First-principles data

[DFT (r2SCAN)] Si vacancy (V_Si) near the SiO2/4H-SiC(1-100) interface, 4H-SiC region, 5.5 Å from interface no. 1, 4 C in the site's first coordination shell (remark: one site in one model; the same calculation in HSE06 missed its lab check): -1/-2 trap level above the valence band edge of 4H-SiC = 2.11 eV, -2/-3 trap level above the valence band edge of 4H-SiC = 2.55 eV